Compound  System  Method  Remark  Shortest bond from adsorbate C to surface Ta [Å]
C₂H₄ on a distorted clean cubic TaN(100) surface  coverage 0.65 per nm², intact  RPBE  the thin slab distorts; the surface is metastable, as it has a lower form  2.24